Computed values

Al₂O₆PbSr (P4/mmm, no. 123), at a pressure of 12 GPa / PET-OMAD-S (machine-learned potential) / volume: 10.0 Å³ per atom
AlGa₂N₃ (P3m1, no. 156) / PBE / static permittivity: 10.0